DFT results

Formula	Symmetry	Case	lab value	Method	Remark	Result
Fe2MnGe	Fm-3m	-	-	DFT-r2SCAN	-	computed electronic band gap 0.0 eV
Ga2GeTe	I-42d	-	-	r²SCAN+rVV10	-	largest eigenvalue of κ_lat (r2SCAN, phonon BTE, T = 300 K) 11.06 W/(m·K)
YCu4Hg	F-43m	-	-	DFT-r2SCAN	-	heat of formation -0.2 eV per atom
Sc3BO6	Cmc21	-	-	DFT-r2SCAN	-	compression modulus 175 GPa
cubic BiAc	Fm-3m	-	-	DFT-r2SCAN	-	ρ 8.80 g/cm3; ΔE vs. competing phases -345 meV per atom; energy of cohesion 4.20 eV per atom; density of states at the Fermi energy 0.02 per eV per atom
monoclinic V2ScO6	Cm	-	-	derived from Berry phases for the Born charges (r²SCAN+U)	-	largest principal value of Z*(V) 7.52 e
FeB-type TiSi	Pnma	-	formation enthalpy = -39.2 kcal/mol, or -0.85 eV/atom (orthorhombic)	DFT-r2SCAN	-	heat of formation -0.8 eV per atom
elpasolite BiNaCs2Cl6	-	-	-	DFT-HSE06	-	computed smallest direct gap 4.87 eV
tetragonal ZrY4N5	I4/m	-	-	isotropic Eliashberg theory in r²SCAN	-	isotropic Eliashberg T_c (r2SCAN, SOC-corrected where applicable) 0.2 K
monoclinic CdCu2SiTe2Se2	C2	temperature: 600, bands: hse06, carriers: electrons, doping: 19	-	phonons at Γ and the response to a field (r²SCAN)	-	static dielectric constant used in AMSET 12.1; polar phonon effective energy ħω_eff 21 meV
6H-Fe2Ba3TeO9	-	-	-	r²SCAN+U	-	G-modulus 75 GPa; Young's modulus E 189 GPa
tetragonal ZnLaPO	P4/nmm	-	-	r²SCAN+rVV10	-	heat of formation -2.1 eV per atom
Rh5Pt2	I4/mmm	-	-	DFT-r2SCAN	-	compression modulus 280 GPa
monoclinic ordered SiSe0.5S0.5	P21/m	-	-	r²SCAN+rVV10	-	heat of formation -0.2 eV per atom
shandite Rh3Sn2S2	R-3m	-	-	DFT (LDA)	-	magnetization M 0.0 μB per atom
trigonal SnCu2BaS4	P3121	(0001) slab	-	r²SCAN+rVV10	may be polar	surface formation energy 0.8 J m⁻²
hexagonal GaSrAsO	P63mc	-	-	DFT-r2SCAN	-	ρ 4.97 g/cm3; ΔE vs. competing phases -87 meV per atom; energy of cohesion 4.39 eV per atom
triclinic TeSe	P1	-	-	r²SCAN+rVV10	-	magnetization M 0.0 μB per atom
orthorhombic Al2ZnGeN4	Pmn21	-	-	r²SCAN+D4	-	ρ 4.77 g/cm3; ΔE vs. competing phases -3 meV per atom
tetragonal Bi2Ba5O2	P4/mmm	(110) slab	-	r²SCAN+rVV10	-	surface formation energy 0.6 J m⁻²
Zn3In2O6	P1	-	Zn3In2O6 (lamellar, wurtzite-type ZnO slabs interspersed with InO3 lamella, R-3m): band gap = 2.6 eV	DFT-HSE06	-	computed smallest direct gap 2.46 eV; computed energy gap including spin-orbit interaction 2.44 eV; ρ 6.23 g/cm3; ΔE vs. competing phases 37 meV per atom
rhombohedral WZrLi2O6	R3	-	-	DFT-HSE06	-	aa component of the lattice thermal conductivity tensor at 300 K (phonon Boltzmann equation, DFT-HSE06) 3.54 W/(m·K); BTE-calculated LTC along the b axis at 300 K using HSE06 3.54 W/(m·K); HSE06 κ_ph(300 K) along the crystallographic c axis from the Peierls–Boltzmann equation 4.50 W/(m·K); phonon mean free path at 50% cumulative lattice thermal conductivity at 300 K (BTE, HSE06) 13.7 nm; orientation-averaged phonon thermal conductivity at 300 K excluding phonon-isotope scattering (BTE with the HSE06 hybrid functional) 3.88 W/(m·K); four-phonon scattering fraction for heat-carrying phonons at 300 K (BTE, HSE06) 6.5 %
trigonal Mg2BaP2	P-3m1	-	-	DFT-r2SCAN	-	largest eigenvalue of κ_lat (r2SCAN, phonon BTE, T = 300 K) 7.11 W/(m·K)
cubic WSi	P213	(111) slab	-	DFT-r2SCAN	-	surface formation energy 2.5 J m⁻²
cubic spinel In5CuS8	-	-	-	DFT-r2SCAN	-	ε(0) 13
Mn2AlCr3Se8	R-3m	-	-	DFT-r2SCAN	-	V/N 22 Å³/atom
orthorhombic Ga2CoY	Cmcm	wavelength: 633, thickness: 10	-	DFT-r2SCAN	-	⟨σ_abs⟩/V over the 400–700 nm band for a small sphere in H₂O 15.5 μm² per μm³; ⟨σ_abs⟩/V over the 700–1350 nm band for a small sphere in H₂O 5.9 μm² per μm³; average interband ε_2 from 800 to 2500 nm 33.0
cubic Co3ScC	Pm-3m	(111) slab	-	DFT-r2SCAN	-	E_vac − E_F 4.2 eV
CuIn3Se5	P1	-	CuIn3Se5 (phase not stated): band gap = 1.18 eV (ordered vacancy compound)	an optimally tuned hybrid with spin-orbit coupling	-	computed electronic band gap 1.4 eV
tetragonal IrMnO4	I41md	-	-	DFT-HSE06	-	phonon mean free path at 50% cumulative lattice thermal conductivity at 300 K (BTE, HSE06) 184.6 nm; four-phonon scattering fraction for heat-carrying phonons at 300 K (BTE, HSE06) 2.0 %
orthorhombic NiCo2Y2B6	Cmmm	-	-	DFT-r2SCAN	-	intraband plasma energy at the r2SCAN level 3.24 eV; 300 K resistivity of 8-nm-wide square nanowires calculated with the r²SCAN functional 31.5 μΩ cm; electrical resistivity due to phonon scattering at 77 K, calculated with Ziman's formula and the r2SCAN functional 1.43 μΩ cm; electron transport lifetime τ_tr at 300 K (Drude model, r2SCAN) 18.5 fs; r2SCAN relative temperature coefficient of the electron-phonon resistivity, d(ln ρ)/dT, at 300 K 0.489 % per K; resistivity anisotropy ρ_max/ρ_min (r2SCAN) 1.77
tetragonal AlGaMgS4	I-4	-	-	Boltzmann equation in r²SCAN+rVV10	-	relative coherence contribution to the lattice thermal conductivity at 300 K (BTE, r2SCAN) 1.00 %; ratio of largest to smallest principal lattice thermal conductivity at 300 K from the phonon Boltzmann equation at the r²SCAN level 1.36; lowest principal lattice thermal conductivity at 300 K from the phonon Boltzmann equation with r2SCAN force constants 9.84 W/(m·K); mean relative phonon linewidth at 300 K (BTE, r2SCAN) 0.80 %; mean phonon thermal conductivity κ_ph at 300 K calculated using r2SCAN with van der Waals corrections 11.03 W/(m·K)